First-principles data

Within r2SCAN+rVV10, single Ti atom on S-deficient freestanding monolayer 1T-ZrS2, one S atom removed from the top surface (at the top of the penetration barrier) is found to have a height above the sheet's mid-plane of -0.54 Å, a Bader charge of Ti of 1.45 e, a Hirshfeld moment of Ti of 0.65 μB, a net spin moment of 2 μB, a shortest Ti-S distance of 2.30 Å and a shortest Ti-Zr distance of 2.89 Å.
single Cu atom on S-deficient freestanding monolayer 1T-SnS2, one S atom removed from the top surface (at the top of the penetration barrier) was studied in r2SCAN+rVV10, where its height above the sheet's mid-plane equals 0.44 Å, its Bader charge of Cu equals 0.09 e, its Hirshfeld moment of Cu equals 0.11 μB, its net spin moment equals 1 μB, its shortest Cu-S distance equals 2.39 Å and its shortest Cu-Sn distance equals 2.41 Å.
single Fe atom on S-deficient freestanding monolayer 1T-TiS2, one S atom removed from the top surface (adsorption from the upper side, relaxed) was studied in r2SCAN+rVV10 (remark: this method missed its lab check), where its height above the sheet's mid-plane equals 1.03 Å.
Within rev-vdW-DF2, Y adatom on a free-standing 1H-TaS2 monolayer containing a single top-layer S vacancy (adsorption from the upper side, relaxed) (remark: the same calculation in r2SCAN+rVV10 missed its lab check) is found to have a height above the sheet's mid-plane of 2.50 Å.
Re adatom on a free-standing 1H-TaS2 monolayer containing a single top-layer S vacancy (at the top of the penetration barrier) was studied in rev-vdW-DF2, where its height above the sheet's mid-plane equals -0.99 Å, its Bader charge of Re equals 0.08 e, its Hirshfeld moment of Re equals 0.00 μB, its net spin moment equals 0 μB, its shortest Re-S distance equals 2.31 Å and its shortest Re-Ta distance equals 2.60 Å.
single Ni atom on freestanding InSe monolayer with one Se vacancy in the top Se layer (adsorption from the upper side, relaxed) was studied in r2SCAN+rVV10 (remark: this method missed its lab check), where its height above the sheet's mid-plane equals 2.50 Å.
Within r2SCAN+rVV10, single Ta atom on a suspended 1T-PtSe2 monolayer containing a single Pt vacancy (adsorption from the upper side, relaxed) (remark: this method missed its lab check; the atom pulls one of the sheet's from its place) is found to have a height above the sheet's mid-plane of 0.21 Å.
Within r2SCAN+rVV10, single W atom on S-deficient freestanding monolayer 1T-HfS2, one S atom removed from the top surface (at the top of the penetration barrier) is found to have a height above the sheet's mid-plane of -0.22 Å, a Bader charge of W of 0.36 e, a Hirshfeld moment of W of 0.57 μB, a net spin moment of 2 μB, a shortest W-S distance of 2.31 Å and a shortest W-Hf distance of 2.64 Å.